PET-OMat-S (machine-learned potential) predicts that AcSCl (F-43m) has a lowest optical phonon at the zone centre (negative if imaginary) of 144.5 cm⁻¹.

DFT-PBEsol gives ZnCsI3 (Cmc21) a lowest optical phonon at the zone centre (negative if imaginary) of 15.64 cm⁻¹, a mean electronic relative permittivity of 3.864 and a long-wavelength refractive index (mean over directions) of 1.966.

DFT-PBEsol gives InCo2Ta (Fm-3m) (lattice parameters set to TaRu2In values) a lowest optical phonon at the zone centre (negative if imaginary) of 119.7 cm⁻¹.

PET-OMat-S (machine-learned potential) gives Sn3Ga7 (C2/m) (remark: doubtful: it relaxed to a cell whose proportions differ from the given one's by over 8%) a lowest optical phonon at the zone centre (negative if imaginary) of 29.14 cm⁻¹.

DFT (r2SCAN) predicts that WCdCa2O6 (I4/m) (at 6 GPa) has a lowest optical phonon at the zone centre (negative if imaginary) of -179.6 cm⁻¹, a mean electronic relative permittivity of 4.452, a long-wavelength refractive index (mean over directions) of 2.110 and a birefringence (extraordinary less ordinary index) of 0.007.

DFT-PBEsol gives ScRbO2 (P63/mmc) (at 3 GPa) a lowest optical phonon at the zone centre (negative if imaginary) of 74.52 cm⁻¹.

HSE06+D3 predicts that 2H-WSe2 (P63/mmc) (+1.5% shear strain between [11-20] and [0001]) has a lowest optical phonon at the zone centre (negative if imaginary) of 19.77 cm⁻¹.

r2SCAN+D3(BJ)-ATM gives ZnSe (zinc(II) selenide) (uniaxial [001] strain of -3%) a lowest optical phonon at the zone centre (negative if imaginary) of 208.6 cm⁻¹, a mean electronic relative permittivity of 6.400 and a long-wavelength refractive index (mean over directions) of 2.530. In experiments on unstrained ZnSe (F-43m), the refractive index is 2.42 (mid-infrared). In experiments on unstrained ZnSe (cubic, F-43m), the electronic permittivity is 5.9.

DFT (r2SCAN) gives AlGa3BAs5 (Imm2) a lowest optical phonon at the zone centre (negative if imaginary) of 64.47 cm⁻¹, a mean lattice thermal conductivity at 300 K of 22.97 W/(m K) and a mean lattice thermal conductivity at 300 K with a single isotope of each element of 23.34 W/(m K).

PET-OMat-S (machine-learned potential) predicts that Cu2GeSTe2 (Imm2) (uniaxial [001] strain of +3%) has a lowest optical phonon at the zone centre (negative if imaginary) of 53.17 cm⁻¹.

DFT (r2SCAN) predicts that Ca8N2Bi2TeSe (Amm2) has a lowest optical phonon at the zone centre (negative if imaginary) of 44.56 cm⁻¹.

DFT-PBEsol gives Au4V (I4/mmm) ((001) plane strained biaxially by -3%) a lowest optical phonon at the zone centre (negative if imaginary) of 35.09 cm⁻¹.

DFT (LDA) predicts that GaAuTi (F-43m) has a lowest optical phonon at the zone centre (negative if imaginary) of 191.4 cm⁻¹.

DFT (r2SCAN) gives Ni3Nb (Pm-3m) a lowest optical phonon at the zone centre (negative if imaginary) of 163.6 cm⁻¹.

DFT-PBEsol gives hexagonal tungsten silicide (uniaxial [1-100] strain of -0.5%) a lowest optical phonon at the zone centre (negative if imaginary) of 155.0 cm⁻¹.

MACE-MPA-0 (machine-learned potential) gives CsNO2 (caesium nitrite) (Imm2) (remark: doubtful: it relaxed to a cell whose proportions differ from the given one's by over 8%) a lowest optical phonon at the zone centre (negative if imaginary) of 80.17 cm⁻¹.

hybrid DFT (HSE06) gives CdZn4Se2Te3 (R3m) (+2% uniaxial strain along [1-100]) a lowest optical phonon at the zone centre (negative if imaginary) of 27.25 cm⁻¹.

CHGNet 0.3.0 (machine-learned potential) predicts that SnMoW (I4/mmm) (remark: doubtful: it relaxed to a cell whose proportions differ from the given one's by over 8%) has a lowest optical phonon at the zone centre (negative if imaginary) of 35.77 cm⁻¹.

DFT-PBEsol predicts that ZnMgSSe (Pmm2) (at 0.5 GPa) has a lowest optical phonon at the zone centre (negative if imaginary) of 73.80 cm⁻¹, a mean lattice thermal conductivity at 300 K of 13.42 W/(m K) and a mean lattice thermal conductivity at 300 K with a single isotope of each element of 14.12 W/(m K).

DFT-PBEsol predicts that Li5AgH4At2 (C222) has a lowest optical phonon at the zone centre (negative if imaginary) of -87.54 cm⁻¹, a mean electronic relative permittivity of 6.148 and a long-wavelength refractive index (mean over directions) of 2.479.

PET-OMat-S (machine-learned potential) predicts that GaAu6Hf (P4/mmm) (remark: doubtful: it relaxed to a cell whose proportions differ from the given one's by over 8%) has a lowest optical phonon at the zone centre (negative if imaginary) of -36.12 cm⁻¹.

DFT-PBEsol gives Cs3TaS2Se2 (Fmm2) (-1% biaxial strain in the (001) plane) a lowest optical phonon at the zone centre (negative if imaginary) of 33.60 cm⁻¹.

DFT-PBEsol predicts that KRb2Cl3 (P-3m1) has a lowest optical phonon at the zone centre (negative if imaginary) of 55.34 cm⁻¹, a mean electronic relative permittivity of 2.395, a long-wavelength refractive index (mean over directions) of 1.548 and a birefringence (extraordinary less ordinary index) of 0.001.

DFT-PBEsol predicts that MnRu (R-3m) (lattice parameters set to NiMn values) has a lowest optical phonon at the zone centre (negative if imaginary) of 104.0 cm⁻¹.

hybrid DFT (HSE06) predicts that CuAgSr2S4 (C2/m) has a lowest optical phonon at the zone centre (negative if imaginary) of 27.16 cm⁻¹.

rVV10 gives orthorhombic germanium(II) sulfide (Pnma) (strained +3% in shear between [010] and [100]) a lowest optical phonon at the zone centre (negative if imaginary) of 42.13 cm⁻¹.

PET-MAD-S 1.6+D3(BJ) (machine-learned potential) predicts that BiCaSbF8 (Cm) has a lowest optical phonon at the zone centre (negative if imaginary) of 26.15 cm⁻¹.

DFT-PBEsol predicts that Ga2CoV (P4/mmm) has a lowest optical phonon at the zone centre (negative if imaginary) of 159.7 cm⁻¹.

DFT-PBEsol predicts that ZnMg4S5 (I-4m2) has a lowest optical phonon at the zone centre (negative if imaginary) of 56.61 cm⁻¹, a mean electronic relative permittivity of 4.459, a mean lattice thermal conductivity at 300 K of 13.86 W/(m K), a lattice thermal conductivity across the c axis at 300 K of 16.44 W/(m K), a mean lattice thermal conductivity at 300 K with a single isotope of each element of 14.38 W/(m K) and a long-wavelength refractive index (mean over directions) of 2.111.

DFT (r2SCAN) gives CdPb4STe4 (R-3m) (uniaxial [1-100] strain of +3%) a lowest optical phonon at the zone centre (negative if imaginary) of -26.10 cm⁻¹.

MACE-MPA-0 (machine-learned potential) gives KNa2PO4 (I-42m) a lowest optical phonon at the zone centre (negative if imaginary) of 95.31 cm⁻¹.

EAM (force field) gives Pb3Mg2 (R-3m) (remark: doubtful: it relaxed to a cell whose proportions differ from the given one's by over 8%) a lowest optical phonon at the zone centre (negative if imaginary) of 24.73 cm⁻¹.